Calculated properties

HSE06-D3(BJ)//r²SCAN+rVV10 gives the etch step (*O)3Si(OH) + H2O(g) → (*O)2Si(OH)2 + *OH (H2O breaking the Si-O back bond, with a neighbouring group of the surface as the proton's relay) on a-SiO2 (1.4 free OH nm⁻²) (scission of the 1.63 Å bond at the Si with starting Si-O bonds of 1.62, 1.63, 1.65 and 1.66 Å, in-plane cell area 1.45 nm²) (remark: one patch of a glass that a learned potential made; one site of one small amorphous model; the surface is metastable, as it has a lower form) a theoretical electronic gap of the starting thin slab model, counting surface states of 6.90 eV, a highest occupied orbital energy of the initial slab on the absolute vacuum scale of -8.95 eV and an energy of the lowest unoccupied state of the initial slab, referenced to vacuum of -2.05 eV.